At the r2SCAN+rVV10 level, AlGeAsO<sub>4</sub> [P-1] (spin-unpolarized) shows a theoretical band gap E<sub>g</sub> of 0.0 eV. According to r2SCAN+rVV10, rhombohedral Sb2Se3 [R-3m] has an enthalpy of formation of -0.3 eV atom⁻¹. As measured, Sb2Se3 (orthorhombic, Pnma) has a formation enthalpy of -127 kJ/mol. At the r2SCAN meta-GGA level, a (111)-oriented CeSm<sub>2</sub>Ru<sub>2</sub> surface [C2/c] shows a surface formation energy of 1.0 J m⁻². According to rev-vdW-DF2, LiSn<sub>2</sub>As<sub>2</sub> [R3m] has a V/N of 26 Å³ per atom.